DFT results

- intermetallic ThZn₂ (space group P6/mmm, hexagonal), strained +1.2% in shear between [1-100] and [11-20]: rev-vdW-DF2 (remark: doubtful) average band velocity magnitude at E_F 3.271 10⁵ m/s
- TiN (titanium nitride) (space group P6₃/mmc, hexagonal): SCAN (remark: doubtful) average band velocity magnitude at E_F 3.655 10⁵ m/s